Computed values

compound  space group  case  functional  remark  result
trigonal NbMo₃N₄  #156  -  r²SCAN  -  a-axis lattice constant 2.867 Å; c lattice constant 22.91 Å
Pt2NiAg  R-3m  (11-20) surface, 8.2 Å film  r²SCAN  -  vacuum work function 4.60 eV
TiMo2Al2  P4/mbm  (100) surface, 6.7 Å film  TM  doubtful: it includes the strain energy of another functional's geometry  surface energy γ 3.05 J/m²
tetragonal Li₂RaSnSe₄  #121  -  HSE06  -  theoretical band gap E_g 2.75 eV
hexagonal WCoGe (101̄0) surface  #189  d_slab = 5.2 Å  MACE-MPA-0 (machine-learned potential)  -  surface energy γ 2.25 J/m²
monoclinic Sn₆Se₂S₃  #5  -  PBEsol  doubtful: the cell and its end members may not have kept one structure  mixing energy relative to Sn₆S₅ and Sn₆Se₅ in the C2/m structure 7.026 meV/atom
AgH2SO5  P-1  neutral Ag vacancy (site 1 of 2), 36-atom cell, from the pure elements  PBEsol  -  ΔE_f 1.11 eV
trigonal ZrSiC₂  #156  In_Zr, on 1 of 9 sublattice sites  r²SCAN  -  substitution energy 3.04 eV
Ge3Si  C2  neutral Ge vacancy (site 3 of 5), 24-atom cell, Ge-rich  PBEsol  -  ΔE_f 2.11 eV
cubic MgHfRhGa  #216  -  HSEsol  -  electronic DOS in a window of about ±0.4 eV centered on the Fermi energy 0.371 states/eV per atom
triclinic ordered BaSe₁.₅S₀.₅  #1  -  r²SCAN  -  a-axis lattice constant 4.928 Å; b 5.387 Å; c lattice constant 8.578 Å
tetragonal La₂Ir₄ZnGe₃  #115  neutral Ge_Ir (site 1 of 3), 30-atom cell, chemical potentials of the pure elements  LDA  doubtful: it includes the strain energy of another functional's geometry  ΔE_f 1.30 eV
hexagonal Sr₂RuGa₃  #194  -  BEEF-vdW  -  electronic DOS in a window of about ±0.4 eV centered on the Fermi energy 0.592 states/eV per atom
KBiSe2  R3m  (11-20) surface, 6.3 Å film  r²SCAN  -  surface energy γ 0.46 J/m²
triclinic PdSi₁₅O₃₂  #1  -  LDA  -  highest spin moment of any atom 0.764 μ_B
InGeGaTe3  P3m1  neutral Te interstitial, 24-atom cell, from the pure elements  SevenNet-l3i5 (machine-learned potential)  -  ΔE_f 1.71 eV
trigonal In₂Al₄N₅As  #156  -  MS-PBEl  -  theoretical highest occupied to lowest unoccupied eigenvalue gap 0.000 eV
tetragonal TiTaNiAu (110) surface  #99  d_slab = 4.5 Å  HISS  -  electronic DOS in a window of about ±0.2 eV centered on the Fermi energy 0.435 states/eV per atom
monoclinic Ti₂VC₂  #12  -  PET-OMAD-S (machine-learned potential)  -  V/N 11.2 A^3/atom
Cu4As  I4/m  -  PBEsol  -  a-axis lattice constant 5.797 Å; c lattice constant 3.661 Å; ρ_calc 8.882 g cm⁻³; mean distance to the closest neighbouring atom 2.540 Å; shortest nearest-neighbor distance 2.536 Å
Sr2ZnSb2  Cmc21  (100) surface, 6.9 Å film  r²SCAN  -  IP 3.86 eV
trigonal Sc₃NiAu₂ (101̄0) surface  #164  d_slab = 4.0 Å  r²SCAN  -  surface energy γ 1.37 J/m²
trigonal Ac₂S₂Te (112̄0) surface  #164  d_slab = 4.8 Å  PBEsol  -  theoretical E_g (direct) 2.196 eV
orthorhombic BaCu₂Te₂ (010) surface  #62  d_slab = 6.6 Å  r²SCAN  -  theoretical E_g (direct) 1.084 eV